Computed values

formula	space group	system	theory	remark	result
Ta5VCN5	P3m1	-	HSE06	-	electronic density of states near the Fermi level (within about 0.4 eV) 0.195 states/eV per atom
Ni4Bi3PTe4	P3m1	-	revTPSS	-	electronic density of states near the Fermi level (within about 0.4 eV) 0.455 states/eV per atom
HgSnSeTe	P3m1	-	HSE06	-	electronic density of states near the Fermi level (within about 0.4 eV) 0.162 states/eV per atom
Pt8AgAu	P2/m	-	r2SCAN	-	electronic density of states near the Fermi level (within about 0.4 eV) 1.170 states/eV per atom; VRH shear modulus G 53.25 GPa; aggregate Young's modulus Y (VRH) 148.6 GPa; Γ-point frequency of the computational cell's topmost phonon branch 205.0 cm⁻¹; Pt4Ag–Pt4Au mixing energy (R-3m endmembers as reference) -7.058 meV/atom; ν (Hill average) 0.395
ordered Hf1.5Zr0.5Mo3Cr	R3m	-	BEEF-vdW	-	electronic density of states near the Fermi level (within about 0.4 eV) 0.684 states/eV per atom
Hf2SnNbO8	Cmm2	-	LAK	-	electronic density of states near the Fermi level (within about 0.4 eV) 0.238 states/eV per atom
CrMo2Ir6Zn3	Cmmm	-	WC	-	electronic density of states near the Fermi level (within about 0.4 eV) 0.584 states/eV per atom
IrNi2Cu	P4/mmm	-	PBEsol	-	electronic density of states near the Fermi level (within about 0.4 eV) 1.239 states/eV per atom; Γ-point frequency of the computational cell's topmost phonon branch 277.3 cm⁻¹
Cu2SiTe2S	Cm	-	vdW-DF-cx	-	electronic density of states near the Fermi level (within about 0.4 eV) 0.273 states/eV per atom
Pb4ZnCuO6	C2/m	on the lattice of Ba4ZnCuO6	AM05	doubtful: the run may have ended in a false, metastable or unconverged electronic or spin state	electronic density of states near the Fermi level (within about 0.4 eV) 0.269 states/eV per atom; max. atomic spin moment m_s 0.000 Bohr magnetons
TaGeAs	P3212	-	r2SCAN	-	electronic density of states near the Fermi level (within about 0.4 eV) 0.409 states/eV per atom; VRH shear modulus G 80.06 GPa; aggregate Young's modulus Y (VRH) 204.9 GPa; Γ-point frequency of the computational cell's topmost phonon branch 235.0 cm⁻¹; TaGe2–TaAs2 mixing energy (P6222 endmembers as reference) 5.727 meV/atom; ν (Hill average) 0.279
TiRhAg2Al8	P422	with the lattice vectors of TiRhCu2Al8	r2SCAN+D3(BJ)-ATM	-	electronic density of states near the Fermi level (within about 0.4 eV) 0.423 states/eV per atom